Computed values

When Mn_Co at the Σ9 (221)[1-10] STGB in fluorite-type CoSi2 (number of solute atoms per unit GB area = 0.79 nm⁻²) is calculated with r²SCAN (remark: a lower, rearranged form isn't counted), the shortest Mn-Si distance is 2.31 Å, the shortest Mn-Co distance is 2.63 Å, the Bader charge of the Mn solute is 0.05 e and the expansion normal to the boundary, relative to the clean one is 0.01 Å.